r2SCAN with semicore states predicts that an O atom (bonded to 3 In and 1 Zn at 1.98 to 2.18 Å) in amorphous In-Zn oxide (In:Zn = 1:1) (defect-free, quenched sample 1) (remark: such values missed their lab check; a learned potential made the glass) has a ¹⁷O C_Q of 1.82 MHz. a collision-limit estimate on ωB97M-V//PBE0-D3(BJ) predicts that the gas-phase reaction Rh(allyl)3 → Rh(allyl)2 + allyl (remark: not checked against measurements; unsure, as CCSD(T) disagrees) has a log10 of an upper bound on the high-pressure rate constant in s⁻¹ at 200 °C of -2.6, a log10 of an upper bound on the high-pressure rate constant in s⁻¹ at 300 °C of 1.3 and a log10 of an upper bound on the high-pressure rate constant in s⁻¹ at 400 °C of 4.0. r2SCAN+rVV10 predicts that AlN(10-10), with one F on each top Al and one H on each top N, after adsorbing 1.1 HF per nm² (periodic surface cell, 0.93 nm² in area) (remark: from a provisional projection) has a mean ICOHP for H-F pairs where the added H binds to 1 F of -9.37 eV and a mean BO(H–F) by ICOBI, added H bonded to 1 F of 0.67. DD-PBE0 on r2SCAN+rVV10 geometries predicts that rutile TiO2 with 1 Pb for Ti and 1 O vacancy in 12 formula units (lowest arrangement found, stress-free, space group Pm) (remark: not checked against measurements; the rutile cell is partly reconstructed; the rutile cell can't hold a distortion that may lower it) has a calculated energy gap of 3.2 eV. PBEsol ΔSCF on r2SCAN+rVV10 geometries gives an O atom (in O2; bonded to O, and to Si of the surface) of reacted O3 (split into O (on Si) and O2 (on Ge and Si)) on Si0.5Ge0.5(100)-2×1 with 1 ML of H (one on every dimer atom) (coverage = 0.82/nm2) (remark: one random arrangement of the alloy; other products may be lower; less sure, as electrons probably drifted into a level that the hole pulls down) an O 1s core-level binding energy (CLBE, from the surface's pre-adsorption vacuum level, aligned to one measured peak) of 537.08 eV. r2SCAN+rVV10 gives the reaction [C2H2N3]* + Mo(CO)6 → [C2H2N3]Mo(CO)5* + CO at a full inhibitor layer of 1,2,4-triazole (bound by triazole + OH* → C2H2N3* + H2O; 2.7 per nm²) on a-Al2O3 (7.2 OH/nm²) (1.11 nm² of surface per supercell) (remark: an unconfirmed saddle; one patch of a glass that a learned potential made; the slab has a lower form) a q_Bader of the reacting N atom at the transition state of -1.21 e, a q_Bader of the reacting Mo atom at the transition state of 1.45 e and a q_Bader of the reacting C atom at the transition state of 1.12 e. ωB97X-D3(BJ) predicts that gaseous Ta(NMe2)⁺ (quartet, cation of: (dimethylamido)tantalum) (remark: a ground state's spin is unsure) has a q_Hirshfeld(Ta) of 0.79 e, a dimethylamido ligand charge (Hirshfeld) of 0.21 e, a Hirshfeld atomic spin population of tantalum of 2.91 and a Hirshfeld spin population on the dimethylamido ligand of 0.09. r2SCAN+rVV10//rev-vdW-DF2 predicts that Si-precovered Ir(111) (7.8 Si per nm²) with adsorbed IrF6 (slab area 1.03 × 10⁻¹⁴ cm² per cell) (remark: the same calculation in rev-vdW-DF2 missed its lab check on clean surfaces; the surface itself rearranges; an adsorbed state may be short-lived; it may split as it lands) has a chemisorption or physisorption energy (negative if bound) of -5.13 eV. transition-state theory on rev-vdW-DF2//r2SCAN+rVV10 predicts that the reaction C2H3O2* + H2 → AcOH + H* at a full inhibitor layer of acetic acid (bound by AcOH + OH* → C2H3O2* + H2O; 6.7 per nm²) on amorphous HfO2 with 6.7 OH per nm² (1.19 nm² cell, gas at 10 Pa) (remark: r2SCAN+rVV10 missed its lab check on layers' densities and losses; an approximate top, which may be no true saddle; an unconfirmed saddle; one patch of a glass that a learned potential made; with estimated vibrations) has an activation energy of the reaction from the adsorbed state, from the local Arrhenius slope at 250 °C of 2.04 eV, a log10 of the first-order rate constant for reaction of the adsorbed species, in s⁻¹, at 250 °C of -8.1, a log kb (base 10, backward reaction, s⁻¹) at 250 °C of 11.5 and a lg of the reactive collision probability at the surface at 250 °C of -20.6. r2SCAN+rVV10//rev-vdW-DF2 gives the elementary step MoOBr4* + * → MoBr4* + O* on tetragonal MoSi2(112) with Si termination (remark: this method puts whole depositions too far uphill; the surface itself rearranges) a ΔrE for separately adsorbed species of -0.18 eV. r2SCAN+rVV10 gives wurtzite Al0.67Sc0.33N:Ca (6.25% of cation sites) with compensating N vacancies (2.08% of N sites) (unstressed single-domain crystal, disorder represented by a single Al29Sc16Ca3N47 quasirandom cell) a frozen-ion piezoelectric constant e33 of -0.41 C m⁻², an ion-relaxation contribution to e33 of 2.88 C m⁻² and a clamped-ion elastic constant C33 of 348 GPa. HSE06 + Boltzmann transport with a constant mean free path gives AlB2-type TaB2 [P6/mmm] (r2SCAN structure) (remark: not checked against measurements) a Δρ⊥/ρ0 (orbital, averaged over three axes, Bλ = 100 T·nm) of 1.2 %, a Δρ⊥/ρ0 (orbital, averaged over three axes, Bλ = 1000 T·nm) of 25 %, an orbital Δρ∥/ρ0 averaged over three axes at Bℓ = 100 T·nm of 0.48 % and an orbital Δρ∥/ρ0 averaged over three axes at Bℓ = 1000 T·nm of 13 %.